Computed values

ScPd<sub>2</sub>Sb (Pmmn, orthorhombic) / r2SCAN / V/N 17.7 Å^3/atom
Sc<sub>2</sub>RuZn<sub>2</sub> (I4/mmm, tetragonal) / r2SCAN / bare plasma frequency ω<sub>pl</sub> 4.59 eV / r.m.s. Fermi speed 6.95 ×10⁵ m/s / figure of merit ρ<sub>0λ</sub> 17.8 ×10⁻¹⁶ Ω m² / ω<sub>p</sub>,min 3.88 eV / maximum Drude plasma frequency 5.74 eV / product of resistivity and electron mean free path along the most favourable axis 10.8 ×10⁻¹⁶ Ω m²
TaSeS (R3m, rhombohedral) / r²SCAN+rVV10 / bare plasma frequency ω<sub>pl</sub> 2.24 eV / r.m.s. Fermi speed 2.76 ×10⁵ m/s / figure of merit ρ<sub>0λ</sub> 29.5 ×10⁻¹⁶ Ω m² / ω<sub>p</sub>,min 0.48 eV / maximum Drude plasma frequency 2.72 eV / product of resistivity and electron mean free path along the most favourable axis 20.0 ×10⁻¹⁶ Ω m²
Sr<sub>2</sub>Ni<sub>2</sub>Zn<sub>3</sub> (C2/m, monoclinic) / r2SCAN / Im ε<sub>inter</sub> at ħω = 0.5 eV 83 / Im ε<sub>inter</sub> at ħω = 0.75 eV 59 / Im ε<sub>inter</sub> at ħω = 1 eV 31 / Im ε<sub>inter</sub> at ħω = 1.25 eV 19 / Im ε<sub>inter</sub> at ħω = 1.5 eV 14 / Im ε<sub>inter</sub> at ħω = 2 eV 12
Tl<sub>2</sub>SrNpS<sub>4</sub> (P2/m, monoclinic) / r²SCAN+rVV10 / average Tl Bader charge 0.60 e / average Sr Bader charge 1.51 e / average Np Bader charge 2.02 e / average S Bader charge -1.18 e
Hf<sub>5</sub>ZrRu<sub>6</sub> (Cmmm, orthorhombic) / r2SCAN / Hf 5d electron count per atom (filled states) 2.8 / DOS-weighted average of E − E<sub>F</sub> over occupied Hf 5d states -3.11 eV / Zr 4d electron count per atom (filled states) 2.9 / DOS-weighted average of E − E<sub>F</sub> over occupied Zr 4d states -3.09 eV / Ru 4d electron count per atom (filled states) 7.4 / DOS-weighted average of E − E<sub>F</sub> over occupied Ru 4d states -2.93 eV
Sc<sub>2</sub>Pd<sub>4</sub>InSn (R-3m, rhombohedral) / r2SCAN (remark: metallic, and in good metals electrons carry most of the heat) / Pugh ratio (K/G) 3.24 / longitudinal sound velocity v<sub>L</sub> 4.62 km s⁻¹ / shear wave velocity 2.16 km s⁻¹ / average elastic wave velocity v<sub>m</sub> 2.43 km s⁻¹ / Debye temperature T<sub>D</sub> 279 K / minimum lattice thermal conductivity 0.74 W/m·K
CuTaF6 (C2/m) / r²SCAN+rVV10 / E<sub>coh</sub> (SOC) 5.06 eV atom⁻¹
CeVO<sub>3</sub> (P2<sub>1</sub>/c, monoclinic) / r²SCAN+U / shear modulus G 85.9 GPa / Young's modulus 222 GPa / Poisson ratio (ν) 0.30 / crystallographic density D<sub>x</sub> 6.60 g/cm3 / bulk modulus (K) 180 GPa / universal elastic anisotropy (A<sub>U</sub>) 0.18 [experiment: CeVO3 (perovskite, Pnma): density 6.69 g/cm³ (from unit-cell volume)]
Ca<sub>3</sub>NbO<sub>6</sub> (P2<sub>1</sub>/c, monoclinic) / r2SCAN / calculated insulating-spin bandgap 4.60 eV
Y<sub>3</sub>Pd<sub>3</sub>Zn<sub>8</sub> (Immm, orthorhombic) / r2SCAN / worst-axis ρ<sub>0λ</sub> 26.3 ×10⁻¹⁶ Ω m²
C<sub>11</sub>H<sub>15</sub>BF<sub>2</sub> (P-1, triclinic) / HSE06 / calculated E<sub>g</sub>^dir 4.33 eV / calculated band-gap energy (incl. SOC) 4.20 eV
Hf<sub>4</sub>MnCu (P4/mmm, tetragonal) / r2SCAN / local magnetic moment on Mn 3.74 μ_B
NaZnO (C2/m) / r2SCAN / energy above the convex hull 100 meV atom⁻¹ / E<sub>coh</sub> per atom 2.99 eV atom⁻¹ / crystallographic density D<sub>x</sub> 3.30 g/cm3
ordered Zr<sub>0.5</sub>Ti<sub>1.5</sub>Ru (P4/mmm, tetragonal) / r2SCAN / L* (CIELAB colour) 80 / a* 3 / color parameter b* 0.00 / chroma (C*<sub>ab</sub>) 3
Ag3InF8 (P1) / r2SCAN / shear modulus G 9.2 GPa / Young's modulus 25.2 GPa / Poisson ratio (ν) 0.37 / crystallographic density D<sub>x</sub> 4.80 g/cm3 / bulk modulus (K) 28.9 GPa / universal elastic anisotropy (A<sub>U</sub>) 1.8
Ra<sub>2</sub>LuMoO<sub>6</sub> (Immm, orthorhombic) / HSE06 / magnitude of the largest Mo magnetic moment within atomic spheres 0.53 μ_B
W<sub>2</sub>O<sub>2</sub>Te<sub>3</sub>Se<sub>4</sub>Cl<sub>8</sub> (Cc, monoclinic) / r²SCAN+U+rVV10 / depth of the other spin channel's band edge below the valence band maximum 0.09 eV / opposite-spin conduction band edge above the CBM 0.22 eV
La<sub>2</sub>Mg<sub>2</sub>Co (P4/mmm, tetragonal) / r2SCAN / Im ε<sub>inter</sub> at ħω = 3 eV 11 / Im ε<sub>inter</sub> at ħω = 5 eV 4.9
Hf4Ni3Pd (Pmm2) / r2SCAN / Ni–Ni nearest-neighbor distance 2.64 Å / d<sub>NN</sub>(Hf–Ni) 2.66 Å / d<sub>NN</sub>(Hf–Pd) 2.70 Å
PuOCl<sub>4</sub> (I4/m, tetragonal) / r²SCAN+rVV10 / total magnetic moment per atom 0.00 μ_B/atom
Sc<sub>3</sub>Cu<sub>8</sub>Zn (R3m, rhombohedral) / r2SCAN / Sc 3d electron count per atom (filled states) 2.0 / DOS-weighted average of E − E<sub>F</sub> over occupied Sc 3d states -2.16 eV / Cu 3d electron count per atom (filled states) 9.7 / DOS-weighted average of E − E<sub>F</sub> over occupied Cu 3d states -3.35 eV / Zn 3d electron count per atom (filled states) 10 / DOS-weighted average of E − E<sub>F</sub> over occupied Zn 3d states -7.41 eV
Na<sub>2</sub>InPuBr<sub>6</sub> (R3, rhombohedral) / r²SCAN+rVV10 shifted to the HSE06 gap / refractive index perpendicular to the c axis at 589 nm 1.89 / n<sub>c</sub>(589 nm) 1.88
Rb<sub>3</sub>Pb<sub>2</sub>NpTe<sub>6</sub> (C2/m, monoclinic) / r²SCAN+rVV10 / PDOS(E<sub>F</sub>) of lead 6s orbitals per eV per atom of Pb 0.28 / PDOS(E<sub>F</sub>) of lead 6p orbitals per eV per atom of Pb 0.023 / PDOS(E<sub>F</sub>) of neptunium 6d orbitals per eV per atom of Np 0.11 / PDOS(E<sub>F</sub>) of neptunium 5f orbitals per eV per atom of Np 0.45 / PDOS(E<sub>F</sub>) of tellurium 5s orbitals per eV per atom of Te 0.001 / PDOS(E<sub>F</sub>) of tellurium 5p orbitals per eV per atom of Te 0.59
KLaIn<sub>2</sub>Br<sub>6</sub> (R3, rhombohedral) / r²SCAN+rVV10 / d<sub>NN</sub>(La–Br) 2.93 Å / d<sub>NN</sub>(K–Br) 3.17 Å / d<sub>NN</sub>(In–Br) 3.20 Å
RbPbGaSe<sub>3</sub> (Cmcm, orthorhombic) / r²SCAN+rVV10 / V<sub>zz</sub> at the Ga nucleus -8.60 ×10²¹ V/m² / EFG asymmetry parameter η at the Ga site 0.38 / absolute value of the nuclear quadrupole coupling constant of gallium 35.6 MHz / highest NQR transition frequency for Ga 18.2 MHz
Co<sub>2</sub>Ta<sub>9</sub>Se<sub>6</sub> (P-62m, hexagonal) / r2SCAN / average Co Bader charge -1.46 e / average Ta Bader charge 1.00 e / average Se Bader charge -1.01 e
ordered Rb<sub>1.5</sub>Na<sub>0.5</sub>CrO<sub>4</sub> (P-3m1, trigonal) / r2SCAN / electron effective mass m<sub>n</sub>* (density of states) 12 m_e / effective density of states in the conduction band at 300 K 9.8e+20 cm^-3 / spacing of the two lowest CBs 0.01 eV / effective hole mass 7.8 m_e / density of states effective mass of holes 20 m_e / effective density of states in the valence band at 300 K 2.3e+21 cm^-3
Ca4Pt (Pm-3m) / r2SCAN / ε′(633 nm) -8.4 / Im(ε) at 633 nm 6.1
CaV(CO<sub>3</sub>)<sub>2</sub> (R-3, rhombohedral) / r²SCAN+U / absolute value of the nuclear quadrupole coupling constant of oxygen 7.63 MHz / highest NQR transition frequency for O 2.05 MHz
Rb2AsBr5 (No. 107) / r²SCAN+rVV10 / V<sub>zz</sub> at the Rb nucleus 0.93 ×10²¹ V/m² / EFG asymmetry parameter η at the Rb site 0.66 / absolute value of the nuclear quadrupole coupling constant of rubidium 3.00 MHz / highest NQR transition frequency for Rb 1.61 MHz / V<sub>zz</sub> at the As nucleus -7.63 ×10²¹ V/m² / EFG asymmetry parameter η at the As site 0.00
CdSnSbAs (R3m, rhombohedral) / r²SCAN+rVV10 / bulk modulus K 47 GPa